Simulation summary

single Sn atom on free-standing ML h-BN with an B-rich 5-7 tilt grain boundary (B-B bonds, misorientation 21.8°) was studied in HSE06+rVV10 on r²SCAN+rVV10 geometries (remark: the same calculation in r2SCAN+rVV10 missed its lab check), where its Eb at the lowest-energy site, relative to the free atom (positive = bound) equals 0.89 eV, its transition-state energy for penetration relative to the free atom equals 5.27 eV, its energy at the global minimum site vs. adatom on the pristine sheet equals -0.36 eV and its energy of the penetration transition state referenced to the adatom on the pristine sheet equals 5.80 eV.
one Co atom on free-standing pristine hexagonal bilayer SiO2 was studied in HSE06+rVV10 on r²SCAN+rVV10 geometries (remark: the same calculation in r2SCAN+rVV10 missed its lab check), where its Eb at the lowest-energy site, relative to the free atom (positive = bound) equals -0.03 eV and its transition-state energy for penetration relative to the free atom equals 0.09 eV.
one Ir atom on free-standing graphene with a 555-777 divacancy was studied in HSE06+rVV10 on r²SCAN+rVV10 geometries (remark: the same calculation in r2SCAN+rVV10 missed its lab check), where its Eb at the lowest-energy site, relative to the free atom (positive = bound) equals 3.04 eV, its transition-state energy for penetration relative to the free atom equals -0.94 eV, its energy at the global minimum site vs. adatom on the pristine sheet equals -1.87 eV and its energy of the penetration transition state referenced to the adatom on the pristine sheet equals 0.24 eV.
one Al adatom on unsupported graphene with one missing C atom, under 4% biaxial tension was studied in RPBE on r²SCAN+rVV10 geometries (remark: the same calculation in r2SCAN+rVV10 missed its lab check), where its Eb at the lowest-energy site, relative to the free atom (positive = bound) equals 6.07 eV, its transition-state energy for penetration relative to the free atom equals -5.94 eV, its energy at the global minimum site vs. adatom on the pristine sheet equals -5.09 eV and its energy of the penetration transition state referenced to the adatom on the pristine sheet equals -4.96 eV.
Within RPBE on r²SCAN+rVV10 geometries, one vanadium atom on an unsupported, defect-free monolayer of GaSe (remark: the same calculation in r2SCAN+rVV10 missed its lab check) is found to have an Eb at the lowest-energy site, relative to the free atom (positive = bound) of 2.21 eV.
Within HSE06+rVV10 on r²SCAN+rVV10 geometries, single Ti atom on freestanding monolayer 1H-MoSe2 with a V_Mo defect (remark: the same calculation in r2SCAN+rVV10 missed its lab check) is found to have an Eb at the lowest-energy site, relative to the free atom (positive = bound) of 11.59 eV and an energy at the global minimum site vs. adatom on the pristine sheet of -9.73 eV.
Within PBEsol on rescaled r²SCAN geometries, a pair of substitutional titanium (replacing aluminum) and interstitial hydrogen atoms in copper dialuminide (CuAl2) in No. 140 (θ phase structure, 96-site supercell, 1.83 Å apart, sharing 3 host neighbours, H beside 3 Al) (remark: not checked against measurements; the interaction reaches far, so further shells and periodic images may matter) is found to have an Eb (positive if bound) of 0.239 eV.
Within PBEsol on rescaled r²SCAN geometries, a pair of substitutional titanium (replacing aluminum) and interstitial nitrogen atoms in aluminium (Al) in No. 225 (separated by 3.51 Å, 2 host atoms adjacent to both, 4 Al around N, 108-site supercell) (remark: not checked against measurements; takes r2SCAN's k-mesh correction, which is too large for this functional; the interaction reaches far, so further shells and periodic images may matter) is found to have an Eb (positive if bound) of -0.156 eV.
Within RPBE on r²SCAN+rVV10 geometries, an Sn atom adsorbed on free-standing graphene containing a divacancy with 4 O-for-C substitutions around its edge (remark: the same calculation in r2SCAN+rVV10 missed its lab check) is found to have an Eb at the lowest-energy site, relative to the free atom (positive = bound) of 0.51 eV, a transition-state energy for penetration relative to the free atom of 1.49 eV, an energy at the global minimum site vs. adatom on the pristine sheet of -0.54 eV and an energy of the penetration transition state referenced to the adatom on the pristine sheet of 1.46 eV.
Within HSE06+rVV10 on r²SCAN+rVV10 geometries, free-standing h-BN monolayer with one B vacancy, the 3 atoms bordering it swapped for O, plus one Ru adatom (remark: the same calculation in r2SCAN+rVV10 missed its lab check) is found to have an Eb at the lowest-energy site, relative to the free atom (positive = bound) of 0.57 eV, a transition-state energy for penetration relative to the free atom of 1.90 eV, an energy at the global minimum site vs. adatom on the pristine sheet of 0.23 eV and an energy of the penetration transition state referenced to the adatom on the pristine sheet of 2.70 eV.
one Na atom on free-standing monolayer 1H-WS2 with one W vacancy was studied in r²SCAN+rVV10 (remark: this method missed its lab check), where its Eb at the lowest-energy site, relative to the free atom (positive = bound) equals 3.06 eV, its transition-state energy for penetration relative to the free atom equals -1.89 eV, its energy relative to bulk Na at its deepest site equals -1.92 eV, its transition-state energy for passing through the sheet, relative to bulk Na equals -0.75 eV, its energy at the global minimum site vs. adatom on the pristine sheet equals -2.01 eV and its energy of the penetration transition state referenced to the adatom on the pristine sheet equals -0.84 eV.
single Ga atom on freestanding monolayer h-BN with a tetravacancy (one B and its three nearest neighbours missing) was studied in HSE06+rVV10 on r²SCAN+rVV10 geometries (remark: the same calculation in r2SCAN+rVV10 missed its lab check), where its Eb at the lowest-energy site, relative to the free atom (positive = bound) equals 1.15 eV and its energy at the global minimum site vs. adatom on the pristine sheet equals -0.84 eV.
Within RPBE on r²SCAN+rVV10 geometries, one Co atom on free-standing pristine graphene sheet under 4% biaxial tension (remark: the same calculation in r2SCAN+rVV10 missed its lab check) is found to have an Eb at the lowest-energy site, relative to the free atom (positive = bound) of 0.80 eV and a transition-state energy for penetration relative to the free atom of 4.16 eV.
Within PBEsol on rescaled r²SCAN geometries, a pair of substitutional aluminum (replacing copper) and interstitial hydrogen atoms in copper (Cu) in No. 225 (108-site cell, d_pair = 4.00 Å, 1 host neighbor in common, CN(H–Cu) = 6) (remark: not checked against measurements) is found to have an Eb (positive if bound) of 0.000 eV.
single Y atom on freestanding 1H-WS2 monolayer with two adjacent S vacancies in the top S layer was studied in HSE06+rVV10 on r²SCAN+rVV10 geometries (remark: the same calculation in r2SCAN+rVV10 missed its lab check), where its Eb at the lowest-energy site, relative to the free atom (positive = bound) equals 5.78 eV, its transition-state energy for penetration relative to the free atom equals 0.18 eV, its energy at the global minimum site vs. adatom on the pristine sheet equals -3.94 eV and its energy of the penetration transition state referenced to the adatom on the pristine sheet equals 2.02 eV.
Within HSE06+rVV10 on r²SCAN+rVV10 geometries, single Sb atom on unsupported 1H-phase MoS2 monolayer with one substitutional O at an upper-face S site (remark: the same calculation in r2SCAN+rVV10 missed its lab check) is found to have an Eb at the lowest-energy site, relative to the free atom (positive = bound) of 0.42 eV, a transition-state energy for penetration relative to the free atom of 5.04 eV, an energy at the global minimum site vs. adatom on the pristine sheet of -0.12 eV and an energy of the penetration transition state referenced to the adatom on the pristine sheet of 5.35 eV.
one Ir atom on free-standing monolayer 1H-WS2 with two neighbouring empty S columns was studied in r²SCAN+rVV10 (remark: this method missed its lab check), where its Eb at the lowest-energy site, relative to the free atom (positive = bound) equals 5.70 eV, its transition-state energy for penetration relative to the free atom equals -4.58 eV, its energy relative to bulk Ir at its deepest site equals 1.88 eV, its transition-state energy for passing through the sheet, relative to bulk Ir equals 3.00 eV, its energy at the global minimum site vs. adatom on the pristine sheet equals -2.89 eV and its energy of the penetration transition state referenced to the adatom on the pristine sheet equals -1.77 eV.
single Ni atom on unsupported 1H-phase MoSe2 monolayer with a pore left by removing one Mo and its full shell of six Se was studied in RPBE on r²SCAN+rVV10 geometries (remark: the same calculation in r2SCAN+rVV10 missed its lab check; includes a lasting relaxation of the sheet; the empty opening is metastable), where its Eb at the lowest-energy site, relative to the free atom (positive = bound) equals 5.02 eV and its energy at the global minimum site vs. adatom on the pristine sheet equals -2.76 eV.
Within PBEsol on rescaled r²SCAN geometries, a pair of substitutional aluminum (replacing molybdenum) and interstitial carbon atoms in molybdenum (Mo) in No. 229 (separated by 3.53 Å, 2 host atoms adjacent to both, 6 Mo around C, 108-site supercell) (remark: not checked against measurements; the interaction reaches far, so further shells and periodic images may matter) is found to have an Eb (positive if bound) of 0.150 eV.
one sodium atom on an unsupported, defect-free monolayer of 1T-TiS2 was studied in r²SCAN+rVV10 (remark: this method missed its lab check), where its Eb at the lowest-energy site, relative to the free atom (positive = bound) equals 3.06 eV, its transition-state energy for penetration relative to the free atom equals 1.43 eV, its energy relative to bulk Na at its deepest site equals -1.93 eV and its transition-state energy for passing through the sheet, relative to bulk Na equals 2.57 eV.
Within RPBE on r²SCAN+rVV10 geometries, one ruthenium atom on an unsupported, defect-free monolayer of GaS (remark: the same calculation in r2SCAN+rVV10 missed its lab check) is found to have an Eb at the lowest-energy site, relative to the free atom (positive = bound) of 4.19 eV.
Within RPBE on r²SCAN+rVV10 geometries, lone V atom on a substrate-free pristine 1H-WSe2 single layer (remark: the same calculation in r2SCAN+rVV10 missed its lab check; a lower state that displaces an atom of the sheet isn't counted) is found to have an Eb at the lowest-energy site, relative to the free atom (positive = bound) of 1.06 eV.
Within RPBE on r²SCAN+rVV10 geometries, one iridium atom on an unsupported, defect-free monolayer of 1T-TiS2 (remark: the same calculation in r2SCAN+rVV10 missed its lab check) is found to have an Eb at the lowest-energy site, relative to the free atom (positive = bound) of 4.89 eV and a transition-state energy for penetration relative to the free atom of -3.45 eV.
one Re atom on free-standing monolayer 1H-MoS2 with a 21.8° tilt boundary of pentagons and heptagons, with Mo-Mo bonds was studied in r²SCAN+rVV10 (remark: this method missed its lab check; a second code binds it more weakly), where its Eb at the lowest-energy site, relative to the free atom (positive = bound) equals 6.16 eV.
Within rev-vdW-DF2 on r²SCAN+rVV10 geometries, Na adatom on free-standing 1H-WSe2 monolayer with a WSe_3 vacancy cut from the upper face, one W removed with three of its Se neighbours (remark: the same calculation in r2SCAN+rVV10 missed its lab check) is found to have an Eb at the lowest-energy site, relative to the free atom (positive = bound) of 2.03 eV, a transition-state energy for penetration relative to the free atom of -0.88 eV, an energy at the global minimum site vs. adatom on the pristine sheet of -1.51 eV and an energy of the penetration transition state referenced to the adatom on the pristine sheet of -0.36 eV.
Na adatom on freestanding pristine h-BN monolayer, biaxially stretched by 4% was studied in r²SCAN+rVV10 (remark: this method missed its lab check), where its Eb at the lowest-energy site, relative to the free atom (positive = bound) equals 0.14 eV, its transition-state energy for penetration relative to the free atom equals 8.01 eV, its energy relative to bulk Na at its deepest site equals 0.99 eV and its transition-state energy for passing through the sheet, relative to bulk Na equals 9.14 eV.
Within RPBE on r²SCAN+rVV10 geometries, single Cu atom on freestanding 1H-WS2 monolayer with an S divacancy formed by removing the top and bottom S atoms of one column (remark: the same calculation in r2SCAN+rVV10 missed its lab check) is found to have an Eb at the lowest-energy site, relative to the free atom (positive = bound) of 1.89 eV, a transition-state energy for penetration relative to the free atom of 2.05 eV, an energy at the global minimum site vs. adatom on the pristine sheet of -1.35 eV and an energy of the penetration transition state referenced to the adatom on the pristine sheet of 2.58 eV.
Within RPBE on r²SCAN+rVV10 geometries, one Fe atom on free-standing monolayer h-BN with a six-atom hole (one ring) whose 6 rim atoms each carry one H (remark: the same calculation in r2SCAN+rVV10 missed its lab check) is found to have an Eb at the lowest-energy site, relative to the free atom (positive = bound) of 0.11 eV and an energy at the global minimum site vs. adatom on the pristine sheet of -0.26 eV.
Within rev-vdW-DF2 on r²SCAN+rVV10 geometries, an isolated Mo atom on suspended single-layer h-BN containing a V_B, strained 4% biaxially in tension (remark: the same calculation in r2SCAN+rVV10 missed its lab check) is found to have an Eb at the lowest-energy site, relative to the free atom (positive = bound) of 10.01 eV, a transition-state energy for penetration relative to the free atom of -9.01 eV, an energy at the global minimum site vs. adatom on the pristine sheet of -9.73 eV and an energy of the penetration transition state referenced to the adatom on the pristine sheet of -8.73 eV.
one Nb atom on free-standing graphene with a six-atom hole (one ring) was studied in rev-vdW-DF2 on r²SCAN+rVV10 geometries (remark: the same calculation in r2SCAN+rVV10 missed its lab check), where its Eb at the lowest-energy site, relative to the free atom (positive = bound) equals 10.29 eV and its energy at the global minimum site vs. adatom on the pristine sheet equals -8.82 eV.
Within rev-vdW-DF2 on r²SCAN+rVV10 geometries, an isolated Ti atom on unsupported graphene with a tetravacancy centred on one C site, its three neighbours also missing (remark: the same calculation in r2SCAN+rVV10 missed its lab check) is found to have an Eb at the lowest-energy site, relative to the free atom (positive = bound) of 5.45 eV and an energy at the global minimum site vs. adatom on the pristine sheet of -3.69 eV.
Cr single atom on freestanding 1H-MoS2 (monolayer) with a 21.8° tilt grain boundary of 5-7 dislocation cores and S-S bonds was studied in RPBE on r²SCAN+rVV10 geometries (remark: the same calculation in r2SCAN+rVV10 missed its lab check), where its Eb at the lowest-energy site, relative to the free atom (positive = bound) equals 4.03 eV, its transition-state energy for penetration relative to the free atom equals -2.66 eV, its energy at the global minimum site vs. adatom on the pristine sheet equals -3.20 eV and its energy of the penetration transition state referenced to the adatom on the pristine sheet equals -1.83 eV.